crystal	system	functional	remark	trap level E_t(+3/+2) above E_V of monoclinic HfO2 [eV]	trap level E_t(0/-2) above E_V of monoclinic HfO2 [eV]
an O vacancy with added NH near the interface of monoclinic HfO2(001) on amorphous SiO2	0.7 Å into the monoclinic HfO2 from interface 1	HSE06 hybrid DFT	one site in one model; the passivant doesn't stay bonded at the defect; this method missed its lab check	1.58	4.86